erbium-doped HfO2, antipolar orthorhombic phase (Pbca), 6.25% of cation sites doped, 1.56% of oxygen sites vacant as compensation, polar-phase (111) in-plane lattice, ε_∥ = 0%, this phase in its lowest-energy epitaxial orientation, single quasirandom Hf30Er2O63 supercell by r2SCAN+rVV10 -> mean Bader charge of Er 2.22 e, mean Bader charge of Hf 2.73 e, mean Bader charge of O -1.37 e